Calculated properties

Ta2NiTe5 in Cmcm | r2SCAN+rVV10 | quadrupole coupling size (Ta) 778 MHz | highest NQR line (Ta) 167 MHz
NpRh₂Si₂ in I4/mmm | r²SCAN | energy of formation -1.04 eV/atom
GeSb2Te4 in Pbam | r2SCAN+rVV10 | shear modulus 7.8 GPa | Young's modulus 20.8 GPa | Poisson ratio 0.33 | density 5.88 g/cm³ | hydrostatic bulk modulus 18.6 GPa | universal anisotropy index 8.8; vs experimental value: GeSb2Te4 (stable, layered, R-3m): density 6.467 g/cm³ (calculated from lattice parameters)
Sr₂CuIn₃ in Cm | r²SCAN | states at the Fermi level per eV per atom of its element (Sr 4d) 0.61 | states at the Fermi level per eV per atom of its element (Cu 3d) 0.12 | states at the Fermi level per eV per atom of its element (In 5s) 0.047 | states at the Fermi level per eV per atom of its element (In 5p) 0.62